| Formula | Symmetry | Case | Theory | Remark | Result |
|---|---|---|---|---|---|
| Ge dangling bond with three Ge back-bonds in the near-interface region of Ge(001) covered by Al2O3 | - | 0.7 Å into the Ge from interface 1, the upper (001) face of Ge against Al2O3, total charge 0, reaction: Ge-H + H2O → Ge-OH + H2 | r2SCAN+rVV10 | one path at one site in one model; an end point may not be fully relaxed; more than one step, with one saddle converged; the path dips below its start; not checked against measurements | forward barrier 1.12 eV |
| reaction Rh(C2H4)2(Cp)* → Rh(cyclo[CCHCHCHCH])(C2H4)2* + H* on Rh(211) | - | - | harmonic transition-state theory on optB88-vdW//rev-vdW-DF2 | the same calculation in rev-vdW-DF2 missed its lab check on barriers; an adsorbate's ring lies on the surface, and has nearly left its metal; the barrier may be far too high, as the path may not begin at the reactant's lowest pose; only an estimate, as no saddle converged | log10 of the forward rate constant in s⁻¹ (200 °C) 9.6; log10 of the forward rate constant in s⁻¹ (300 °C) 10.3; log10 of the forward rate constant in s⁻¹ (400 °C) 10.9; log10 of the backward rate constant in s⁻¹ (300 °C, per site at unit coverages) -2.5 |
| InGaZnO4 | P2/m | Al on Ga's site next to Li on Zn's site, with its cations ordered, net spin 2 μB at charge +1 and 1 μB at charge 0 | DD-r2SCAN | the pair isn't bound at some charges; from an extrapolated curve; such values missed their lab check | relaxation energy (charge +1, from the geometry of charge 0) 1.05 eV; Huang Rhys factor (charge +1, from the geometry of charge 0) 31 |
| amorphous multicomponent oxide with In, Ga and Zn cations in a mole ratio of 3:2:1 | - | Ga atom (neighbours O at 1.79, 1.80, 1.83 and 1.95 Å; nearest metal In at 3.02 Å; 2.36 Å from the defect) at interstitial H (charge +1; as a hydroxyl; nearest metals Ga at 2.4 Å, In at 2.5 Å, In at 2.8 Å, In at 2.9 Å and In at 3.0 Å) | HSE06 on r2SCAN geometries | such values missed their lab check; a learned potential made the glass | quadrupole coupling C_Q of ⁷¹Ga 28.1 MHz; field-gradient asymmetry η 0.53 |
| amorphous multicomponent oxide with In, Ga and Zn cations in a mole ratio of 1:3:6 | - | O atom (bonded to 2 Ga and 1 Zn; 2.68 Å from the defect) at an O vacancy holding one H (charge +1; as H on metal; the missing O was bonded to 1 Ga and 3 Zn; nearest metals Zn at 1.6 Å, Ga at 2.3 Å, Zn at 2.5 Å, Ga at 3.0 Å and Zn at 3.2 Å) | r²SCAN | such values missed their lab check; a learned potential made the glass | quadrupole coupling C_Q of ¹⁷O 3.68 MHz; field-gradient asymmetry η 0.83 |
| unfunctionalized RuO2(110) | - | ordered monolayer of the thiol C18H38S (R-SH → RS* + H*, R = octadecyl, H* on a surface anion), packing density 5.1 molecules/nm², 2 per supercell | optB88-vdW on rev-vdW-DF2 geometries | not checked against measurements; r2SCAN+rVV10's magnetism here may be an artefact; noisy by about 0.05 eV | work function of the uncoated surface 5.75 eV |
| bare β-Si3N4(0001) | - | O atom (in OH; bonded to H, and to Si of the surface; donating an H bond to N; one of 2 alike) of reacted H2O2 (split into 2 × OH (on Si)), coverage 0.67 per nm² | r2SCAN on r2SCAN+rVV10 geometries | the surface is metastable, as it has a lower form; other products may be lower | Bader charge of O (ground state) -1.50 e; Bader charge of O (with the core hole, counting its charge) -0.89 e; adsorbate's gain of Bader electrons with the core hole (which overstates the charge transfer) 0.27 |
| intact Si-O bond near the HfO2/Si interface on the (001) face | - | 0.4 Å into the Si from interface 1, the upper (001) face of Si against HfO2, total charge 0, reaction: Si-O + H2 → Si-H + H-O | RPBE | one path at one site in one model; not checked against measurements | forward barrier 2.07 eV; reverse barrier 0.09 eV; reaction energy (final less initial state) 1.98 eV |